PBEsol gives In3P2As in Imm2 (remark: without LO-TO splitting) a maximum zone-center phonon frequency (no LO-TO splitting) of 322 cm-1.
PET-MAD-S 1.6+D3(BJ) (machine-learned potential) gives Ga3B2As5 in Imm2 a ΔHf of -0.19 eV/atom.